## Au2 Ba1 Ca1 P2 (P-3m1, No. 164)
r2SCAN meta-GGA results
Drude plasma energy ħΩ_p: 1.05 eV
root-mean-square Fermi velocity: 3.43 ×10⁵ m/s
resistivity–mean free path product (ρλ): 180 ×10⁻¹⁶ Ω m²
smallest principal plasma frequency: 0.63 eV
Drude plasma energy (maximum over directions): 1.21 eV
product of bulk resistivity and mean free path (ρ_0λ) along the optimal axis: 150 ×10⁻¹⁶ Ω m²

## Al4 Co1 Mg1 (Pmma, No. 51)
r2SCAN meta-GGA results
Drude plasma energy ħΩ_p: 3.98 eV
root-mean-square Fermi velocity: 6.39 ×10⁵ m/s
resistivity–mean free path product (ρλ): 21.6 ×10⁻¹⁶ Ω m²
smallest principal plasma frequency: 3.20 eV
Drude plasma energy (maximum over directions): 5.17 eV
product of bulk resistivity and mean free path (ρ_0λ) along the optimal axis: 13.3 ×10⁻¹⁶ Ω m²

## delafossite TlYbSe2
r²SCAN+rVV10 results
Drude plasma energy ħΩ_p: 0.64 eV
root-mean-square Fermi velocity: 0.90 ×10⁵ m/s
resistivity–mean free path product (ρλ): 131 ×10⁻¹⁶ Ω m²
smallest principal plasma frequency: 0.57 eV
Drude plasma energy (maximum over directions): 0.67 eV
product of bulk resistivity and mean free path (ρ_0λ) along the optimal axis: 117 ×10⁻¹⁶ Ω m²

## Co9 Mn2 Sc1 (R-3m, No. 166)
r2SCAN meta-GGA results
Drude plasma energy ħΩ_p: 4.31 eV
root-mean-square Fermi velocity: 3.27 ×10⁵ m/s
resistivity–mean free path product (ρλ): 12.1 ×10⁻¹⁶ Ω m²
smallest principal plasma frequency: 4.17 eV
Drude plasma energy (maximum over directions): 4.37 eV
product of bulk resistivity and mean free path (ρ_0λ) along the optimal axis: 11.4 ×10⁻¹⁶ Ω m²

## Al5 Ti3 (I4/mmm, No. 139)
r2SCAN meta-GGA results
Drude plasma energy ħΩ_p: 3.74 eV
root-mean-square Fermi velocity: 4.01 ×10⁵ m/s
resistivity–mean free path product (ρλ): 15.1 ×10⁻¹⁶ Ω m²
smallest principal plasma frequency: 2.96 eV
Drude plasma energy (maximum over directions): 4.07 eV
product of bulk resistivity and mean free path (ρ_0λ) along the optimal axis: 13.0 ×10⁻¹⁶ Ω m²

## YPtP (P63/mmc)
r2SCAN meta-GGA results
Drude plasma energy ħΩ_p: 3.93 eV
root-mean-square Fermi velocity: 5.19 ×10⁵ m/s
resistivity–mean free path product (ρλ): 18.3 ×10⁻¹⁶ Ω m²
smallest principal plasma frequency: 3.03 eV
Drude plasma energy (maximum over directions): 4.31 eV
product of bulk resistivity and mean free path (ρ_0λ) along the optimal axis: 16.4 ×10⁻¹⁶ Ω m²

## Co1 La3 Mg1 (Pm-3m, No. 221)
r2SCAN meta-GGA results
Drude plasma energy ħΩ_p: 4.32 eV
root-mean-square Fermi velocity: 4.43 ×10⁵ m/s
resistivity–mean free path product (ρλ): 12.0 ×10⁻¹⁶ Ω m²

## Pd6 Pt2 Sb1 (Immm, No. 71)
r2SCAN meta-GGA results
Drude plasma energy ħΩ_p: 3.97 eV
root-mean-square Fermi velocity: 3.07 ×10⁵ m/s
resistivity–mean free path product (ρλ): 11.2 ×10⁻¹⁶ Ω m²
smallest principal plasma frequency: 3.52 eV
Drude plasma energy (maximum over directions): 4.42 eV
product of bulk resistivity and mean free path (ρ_0λ) along the optimal axis: 9.57 ×10⁻¹⁶ Ω m²